Computed values

r2SCAN predicts that NbVMo2Pt8 (#69) has an energy of formation of -0.5 eV per atom.
PBEsol+D3(BJ) predicts that HgHI (#1) has a mean electron mass of 0.36 electron masses.
PBEsol gives CdSnGe2O6 (#15) a lattice constant a of 10.63 Å, a lattice constant b of 10.01 Å, a lattice constant c of 5.370 Å, a density of 5.598 g/cm³, a mean distance to the nearest neighbour of 1.837 Å and a β of the conventional cell of 101.2 °.
PBEsol gives Nb2Zr2B3 (#12) a density of states within about 0.4 eV of the Fermi level of 0.447 states/eV per atom, a shear modulus (Hill average) of 102.3 GPa, a Young's modulus (Hill average) of 255.2 GPa, a highest zone-centre vibration of the computed cell of 626.5 cm⁻¹, a Poisson's ratio (Hill average) of 0.248 and a longitudinal speed of sound in a polycrystal of 6.835 km/s.
r2SCAN gives the (100) surface of Mn4Co3Ni (I4/mmm) (10.0 Å film) a work function of 4.4 eV.
HSE12s predicts that the (110) surface of MgHf3N (Cmcm) (12.5 Å film) has a density of states within about 0.2 eV of the Fermi level of 0.618 states/eV per atom.
r²SCAN+SOC predicts that the ZrAuGa(110) surface (#216) (17.6 Å film) (remark: doubtful: it includes the strain energy of another functional's geometry) has a surface energy of 1.9 J/m².
r²SCAN+rVV10 gives manganese at the iron position in tavorite FeSO4F (#15) (1 in 4) (remark: not the ground state) a substitution energy of -1.0 eV.
HSE12 gives a sheet of SbTeBr (P3m1) (2 layers) a calculated band gap of 1.1 eV.
r²SCAN+D3(BJ) predicts that a sheet of PtTeSe4 (P-1) (1 layer) has an electron affinity of 4.5 eV.
revTPSS gives a neutral aluminum vacancy defect (next to 8 Al, 1 Nb and 3 Ti) in TiNbAl6 (#12) (24-atom cell, from the pure elements) (remark: doubtful: it includes the strain energy of another functional's geometry) a defect formation energy of 3.0 eV.
PBEsol gives CoAg4Al3 (#160) a density of states within about 0.4 eV of the Fermi level of 0.433 states/eV per atom, a spin polarisation near the Fermi level of -14.76 % and a largest spin moment on one atom of 0.621 μB.
HSE06 gives a neutral sulfur vacancy defect (site 1 of 2) in Ge5S2Se2Te (#160) (40-atom cell, from the pure elements) a defect formation energy of 2.5 eV.
GAM gives the FeCoPd4(110) surface (#123) (7.6 Å film) a density of states within about 0.2 eV of the Fermi level of 1.150 states/eV per atom, a spin polarisation near the Fermi level of -73.48 % and a largest spin moment on one atom of 3.354 μB.
r2SCAN predicts that neutral hydrogen in an interstitial position in BeP2 (beryllium diphosphide) (#14) (24-atom cell, Be-rich) has a defect formation energy of 1.8 eV.
r2SCAN gives a neutral oxygen vacancy defect (2-fold site) in K2UO4 (potassium uranate) (#139) (35-atom cell) a net spin moment of the cell of 2 μB and a largest spin moment on one atom of 1.161 μB.
HSE06 predicts that cubic potassium hexafluorogermanate has a calculated band gap of 8.7 eV.
MACE-MPA-0 (machine-learned potential) gives Ti3TaIn2C2 (#156) a lowest optical phonon at the zone centre (negative if imaginary) of 57.88 cm⁻¹.
WC predicts that the (110) surface of V4Pt5Au (P4/mmm) (7.6 Å film) has a work function of 4.7 eV.
r²SCAN+rVV10 predicts that the (0001) surface of Mn2Ga2Si (P-3m1) (10.0 Å film) has a surface energy of 1.8 J/m².
r2SCAN predicts that the (010) surface of TaPt2 (Immm) (9.8 Å film) has a density of states within about 0.2 eV of the Fermi level of 0.725 states/eV per atom.
PBEsol gives the In4SbSe3(100) surface (#139) (14.7 Å film) a work function of 4.2 eV.
r2SCAN gives the ScTe2(001) surface (#71) (13.5 Å film) a surface energy of 1.3 J/m².
In experiments on undoped MgSiO3 (enstatite, Pbca), the band gap is 8.8 eV (300 K, normal-incidence specular reflectance). MVS predicts that Pb substituting for Si in MgSiO3 post-perovskite (Cmcm) (25% Pb) has a calculated widest gap near the Fermi level of 2.815 eV and a calculated gap between filled and empty levels of 2.218 eV.
PET-MAD-S 1.6 (machine-learned potential) predicts that the NaLi2AsO4(010) surface (#31) (10.4 Å film) has a surface energy of 0.5 J/m².
v2-sregTM predicts that vanadium at the germanium position in Sc5Ge3 (#193) (1 in 12) has a density of states within about 0.4 eV of the Fermi level of 0.739 states/eV per atom, a spin polarisation near the Fermi level of -7.59 %, a net spin moment of the cell of 3.6 μB and a largest spin moment on one atom of 2.192 μB.
SG4 gives GeSi5 (#13) a calculated band gap of 0.4 eV.
r²SCAN+rVV10 gives neutral lithium in an interstitial position in La2ScFeO6 (#2) (30-atom cell) (remark: not the ground state) a net spin moment of the cell of 14 μB and a largest spin moment on one atom of 3.894 μB.
HISS predicts that the (001) surface of Ru2Co3 (Immm) (12.6 Å film) has a calculated band gap of 0.0 eV.
HSE06 gives Rh5Pd (#123) a calculated band gap of 0.0 eV.
MACE-MPA-0 (machine-learned potential) gives a neutral zirconium vacancy defect (next to 12 Cr and 4 Zr) in Zr3Cr8Al (#156) (36-atom cell, from the pure elements) a defect formation energy of 3.6 eV.
HSE06 gives the BaSrRhGe(11-20) surface (#160) (6.5 Å film) a work function of 2.5 eV.